DFT results

| Compound | System | Functional | Shortest S_ads–Ti_surf bond distance [angstrom] | Shortest O_ads–Ti_surf bond distance [angstrom] | Shortest C_ads–N_surf bond distance [angstrom] | Largest change in S-C bond length on adsorption [angstrom] | Largest change in C-O bond length on adsorption [angstrom] |
|---|---|---|---|---|---|---|---|
| COS adsorbed on bare TiN(100) | coverage 0.86 per nm², intact | r²SCAN+rVV10 | 2.60 | 2.10 | 1.39 | 0.167 | 0.119 |